Computed values

We ran rev-vdW-DF2//r2SCAN+rVV10 on the etch step *RuO + *Cl → RuOCl(g) (the Ru is an adatom, and takes Cl from the terrace) on Ru(0001) with a terrace Cl coverage of 1.0 nm⁻² (1.01 nm² cell) (remark: not checked against measurements; a structure isn't fully relaxed) and found that its reaction energy (to the adsorbed product in its lowest form found) is -0.12 eV.

When gaseous AsS2⁺ (singlet, rearranged, cation of: arsenic disulfide) is calculated with ωB97X-D3(BJ), the shortest As-S distance is 2.104 Å and the S-As-S angle is 62 degrees.

We ran DFT-HSE06 on Cl on O's site next to interstitial O in monoclinic ZrO2 [P21/c] (in its lowest form at each charge) (remark: the supercell may bias an open shell's anisotropy; not checked against measurements) and found that its slope of the formation energy with tensile biaxial strain in the (001) plane (charge -2, Fermi level at the valence band top) is -197 meV/% and its slope of the formation energy with tensile strain under uniaxial stress along [100] (charge -2, Fermi level at the valence band top) is -57 meV/%.

When hexagonal Co3HfB2 [P6/mmm] (r2SCAN structure) is calculated with LAK + Boltzmann transport with a constant mean free path (remark: the same calculation in r2SCAN missed its lab check; the lattice has imaginary phonons at 295 K in one or more functionals; so anisotropic that a polycrystal's value can lie far from the mean), the ordinary weak-field Hall coefficient at 295 K (negative if electron-like) (field along a) is 0.663 ×10⁻¹⁰ m³/C, the ordinary weak-field Hall coefficient at 295 K (negative if electron-like) (field along c) is 1.86 ×10⁻¹⁰ m³/C and the ordinary weak-field Hall coefficient at 295 K (negative if electron-like) (averaged over directions) is 1.06 ×10⁻¹⁰ m³/C.

We ran ωB97M-V//ωB97X-D3(BJ) on formation of the SnH2(OH)⁻ product ion from gas-phase SnH2(OH)2⁻ by OH loss (remark: not checked against measurements) and found that its dissociation energy at 0 K is 2.05 eV.

We ran r2SCAN with HSE06 band edges on W on Ti's site in Pb2ZrTiO6 [R3m] (in the growth that favours it most, with chemical potentials relative to the elements of -2.56 eV for W and -5.26 eV for Ti) (remark: not checked against measurements) and found that its formation energy with Fermi level at valence band top (charge +2) is -4.46 eV, its formation energy with Fermi level at valence band top (charge +1) is -1.49 eV, its formation energy with Fermi level at valence band top (charge 0) is 1.71 eV and its formation energy with Fermi level in mid gap is -0.58 eV.

We ran r2SCAN+rVV10//rev-vdW-DF2 on SiBr3CH3(a) → SiBr3(a) + CH3(a) at the Si-terminated MoSi2(112) surface, tetragonal polymorph (remark: the same calculation in rev-vdW-DF2 missed its lab check) and found that its activation barrier from the adsorbed reactant is 1.80 eV and its energy of the transition state relative to the gas-phase reactant is 1.24 eV.

When Al-site Ce in aluminium nitride (charge +1) is calculated with DFT-HSE06, the on-site force constant of Ce (softest direction) is 20.4 eV/Å², the on-site force constant of Ce (intermediate direction) is 22.7 eV/Å² and the on-site force constant of Ce (stiffest direction) is 22.7 eV/Å².

We ran HSE06 on r2SCAN geometries on a Zn atom (bonded to 4 O; 3.91 Å from the defect) at interstitial H (charge -1; as H on metal; nearest metals Zn at 1.6 Å, Zn at 1.7 Å, Zn at 2.7 Å, Zn at 2.8 Å and In at 2.8 Å) in a-InZnO (In:Zn = 1:5) (remark: such values missed their lab check; a learned potential made the glass; usually not the lowest form at this charge) and found that its quadrupole coupling C_Q of ⁶⁷Zn is 22.5 MHz.

When MoO2Cl2/fluorinated rutile-SnO2(110) (F_t 4.7 nm⁻², F_br 4.7 nm⁻²) (coverage 0.78 per nm², intact) is calculated with r2SCAN+rVV10 (remark: at best metastable, as a reacted form is lower in r2SCAN+rVV10), the shortest bond from adsorbate Mo to surface F is 2.24 Å, the shortest bond from adsorbate O to surface Sn is 2.13 Å, the largest change in Mo-O bond length on adsorption is 0.101 Å and the largest change in Mo-Cl bond length on adsorption is 0.052 Å.

When an interstitial F atom in cubic elemental rhodium [Fm-3m] (under 1 bar each of HF and H2, if no compound forms) is calculated with PBEsol on rescaled r2SCAN geometries (remark: not checked against measurements), the log10 of the solubility in F atoms per host atom (100 °C) is -83.3, the log10 of the solubility in F atoms per host atom (400 °C) is -48.3 and the log10 of the solubility in F atoms per host atom (800 °C) is -32.0.

We ran LAK on r2SCAN geometries on a Ga atom (bonded to 4 O; 3.45 Å from the defect) at interstitial H (charge -1; as H on metal; nearest metals Ga at 1.6 Å, Zn at 2.6 Å, Zn at 2.9 Å, Zn at 3.0 Å and Zn at 3.0 Å) in a-InGaZnO (In:Ga:Zn = 1:1:4) (remark: such values missed their lab check; a learned potential made the glass; usually not the lowest form at this charge) and found that its quadrupole coupling C_Q of ⁷¹Ga is -9.2 MHz.